DFT results

Within LDA, the (100) surface of CaNiSb2 (P4/nmm) (8.6 Å film) (remark: doubtful: it includes the strain energy of another functional's geometry) is found to have a surface energy of 0.8 J/m2.
GeSe (Amm2) was studied in HSE06, where its density of states within about 0.4 eV of the Fermi level equals 0.056 states/eV per atom.
In2Sb4Se4Te5 (Cm) was studied in rVV10, where its energy of formation equals -0.2 eV/atom.
The (010) surface of Mg2ZnO3 (Cmmm) (12.7 Å film) was studied in HSE06, where its calculated band gap equals 3.2 eV.
Within rev-vdW-DF2, the (100) surface of LaNiCuSi2 (I-4m2) (8.2 Å film) is found to have a work function of 4.1 eV.
Within mTASK, CdGeN2(110) surface (I-42d, No. 122) (8.6 Å thick film) is found to have an electron affinity of 3.5 eV.
Within PBEsol, Ga2Sc5N7(001) surface (C2/m, No. 12) (13.7 Å thick film) is found to have a calculated band gap of 1.1 eV.
Within r2SCAN+rVV10, TaHfMoZrC2N2 (C2/m, No. 12) is found to have a calculated band gap of 0.0 eV.
ZnHg3CdTe5 (Imm2, No. 44) was studied in Stillinger-Weber (force field), where its volume equals 33 Å³/atom.
Within MACE-MPA-0 (machine-learned potential), a neutral Ca vacancy (VCa) in CaSb3 (C2/m, No. 12) (32-atom supercell, Sb-rich conditions) is found to have a defect formation energy of 0.9 eV.
Within r²SCAN, an Al dopant on a W site (AlW) in hexagonal WN (P-6m2, No. 187) (1 in every 18 substituted) is found to have a density of states within about 0.4 eV of the Fermi level of 0.472 states/eV per atom.
Within vdW-DF-cx, Mo5V4 (I4/mmm, No. 139) (remark: doubtful: it includes the strain energy of another functional's geometry) is found to have an energy of formation of -0.1 eV/atom.